Computed values

Q: What does rev-vdW-DF2 give for ScInSeTe2 [#160]?
A: The energy measured from that of the R-3m ordering with an unlike-pair fraction of 0% is 15.03 meV per atom.

Q: What does r2SCAN+D3(BJ) give for Bi2Sb2Se3Te3 [#160] (ordered R3m structure with 0% unlike-atom pairs)?
A: The energy measured from that of the R-3m ordering with an unlike-pair fraction of 0% is 5.673 meV per atom.

Q: What does hybrid DFT (HSE06) give for scandium indium aluminum nitride (Sc2In2AlN5) [#160] (ordered R3m structure with 12% unlike-atom pairs) (remark: doubtful: it includes the strain energy of another functional's geometry)?
A: The energy measured from that of the R-3m ordering with an unlike-pair fraction of 0% is 4.645 meV per atom.